Ca2Ag2AlGa5 in Amm2; PET-MAD-S 1.6 (machine-learned potential); formation energy from the elements: -0.4 eV atom⁻¹
Ba4Ta2O9 in P63/m; SevenNet-0 (machine-learned potential); formation energy from the elements: -3.0 eV atom⁻¹
orthorhombic Mg$_{3}$ZnO$_{4}$ in Imm2; GGA-PBEsol; formation energy from the elements: -2.4 eV atom⁻¹
tetragonal Zr$_{2}$N$_{2}$O in I4/mmm; SevenNet-0 (machine-learned potential); formation energy from the elements: -2.0 eV atom⁻¹
monoclinic ScSbSe$_{2}$Te in Cm; DFT-LDA (remark: doubtful: it includes the strain energy of another functional's geometry); formation energy from the elements: -0.9 eV atom⁻¹
orthorhombic AuAsS in Pca2$_{1}$; vdW-DF3-opt2 (remark: doubtful: it includes the strain energy of another functional's geometry); formation energy from the elements: -0.1 eV atom⁻¹
orthorhombic BaPdS$_{2}$ in Cmcm; r²SCAN; formation energy from the elements: -1.5 eV atom⁻¹
BaAlSiF in P4/nmm; r²SCAN+SOC (remark: doubtful: it includes the strain energy of another functional's geometry); formation energy from the elements: -1.8 eV atom⁻¹